Calculated properties

Task: estimate the DFT-HSE06 result for BeGeBr4 (Cmcm).
Answer: computed smallest direct gap 4.03 eV and computed energy gap including spin-orbit interaction 3.95 eV

Task: estimate the r²SCAN+rVV10 result for C12H15NO6 (P21).
Answer: computed smallest direct gap 2.92 eV

Task: estimate the r²SCAN+U result for UGaTlCl6 (P-31c).
Answer: computed smallest direct gap 1.54 eV and computed energy gap including spin-orbit interaction 1.26 eV

Task: estimate the DFT-HSE06 result for Ac2NdRb3Te6 (C2/m) (remark: 4f levels left out).
Answer: computed smallest direct gap 2.68 eV

Task: estimate the r²SCAN+rVV10 result for RbKReBr6 (P-31c).
Answer: computed smallest direct gap 1.95 eV and computed energy gap including spin-orbit interaction 1.66 eV

Task: estimate the r²SCAN+rVV10 result for Cs2K2BeP2 (R-3m).
Answer: computed smallest direct gap 1.44 eV

Q: What does r²SCAN+rVV10 give for Rb2HfI2Cl4 (I4/mmm)?
A: The computed smallest direct gap is 3.34 eV and the computed energy gap including spin-orbit interaction is 3.03 eV.

Q: What does DFT-HSE06 give for NaGeP (R3m)?
A: The computed smallest direct gap is 2.23 eV and the computed energy gap including spin-orbit interaction is 1.14 eV.

Task: estimate the DFT-HSE06 result for manganese tetrafluoroborate (Mn(BF4)2) (Pnma).
Answer: computed smallest direct gap 7.84 eV

Q: What does DFT-HSE06 give for C16H6AuCuF10N2 (P1)?
A: The computed smallest direct gap is 3.73 eV, the computed energy gap including spin-orbit interaction is 3.62 eV and the computed Eg^dir (with SOC) is 3.62 eV.

Q: What does r²SCAN+rVV10 give for AuRb6Br2Cl3 (C2/m)?
A: The computed smallest direct gap is 3.80 eV and the computed energy gap including spin-orbit interaction is 3.69 eV.

Task: estimate the r²SCAN+rVV10 result for AgDySrSe3 (P21/m) (remark: 4f levels left out).
Answer: computed smallest direct gap 1.26 eV

Q: What does DFT-HSE06 give for UPb2TeO8 (P21/c)?
A: The computed smallest direct gap is 3.49 eV, the computed energy gap including spin-orbit interaction is 3.31 eV and the computed Eg^dir (with SOC) is 3.31 eV.

Q: What does DFT-HSE06 give for SrHfS3 (C2/m)?
A: The computed smallest direct gap is 2.02 eV, the computed energy gap including spin-orbit interaction is 1.92 eV and the computed Eg^dir (with SOC) is 2.01 eV.

Task: estimate the DFT-HSE06 result for PbH2F14As2 (P-1).
Answer: computed smallest direct gap 7.35 eV, computed energy gap including spin-orbit interaction 6.98 eV and computed Eg^dir (with SOC) 7.01 eV

Q: What does DFT-HSE06 give for MnMg3S4 (P2/c)?
A: The computed smallest direct gap is 3.63 eV.